First-principles data

According to rev-vdW-DF2//r2SCAN+rVV10, a rearranged form of bare β-Si3N4(0001), after replacing 2 N by 3 O at 2.7 places per nm² (1.50 nm² cell) (remark: a rebuilt layer, which a real surface needn't reach) has a surface-modification-induced change in vacuum level relative to the electrostatic potential at the slab center of 0.21 eV. According to HSE06//r2SCAN+rVV10, an amorphous HfO2 surface with a starting OH density of 6.7 nm⁻², of which 6.7 nm⁻² has been replaced by bromine (1.20 nm² cell) (remark: a rebuilt layer, which a real surface needn't reach; one patch of a glass that a learned potential made) has a surface-modification-induced change in vacuum level relative to the electrostatic potential at the slab center of 2.10 eV. According to rev-vdW-DF2//r2SCAN+rVV10, initially clean Si(100)-p(2×2) with buckled dimers after adsorption of 3.4 HBr molecules per nm² (1.18 nm² cell) (remark: r2SCAN+rVV10 missed its lab check on level shifts) has a surface-modification-induced change in vacuum level relative to the electrostatic potential at the slab center of 0.28 eV. According to rev-vdW-DF2//r2SCAN+rVV10, AlN(10-10), with one OH on each top Al and one H on each top N, after adsorbing 4.3 HCl per nm² (0.93 nm² cell) (remark: a rebuilt layer, which a real surface needn't reach; the starting surface has a lower form) has a surface-modification-induced change in vacuum level relative to the electrostatic potential at the slab center of 1.62 eV. According to r2SCAN+rVV10, hydroxylated α-Al2O3(0001) (15.3 nm⁻² bridging OH) with 4.4 nm⁻² adsorbed HCl (1.37 nm² cell) has a surface-modification-induced change in vacuum level relative to the electrostatic potential at the slab center of 2.97 eV.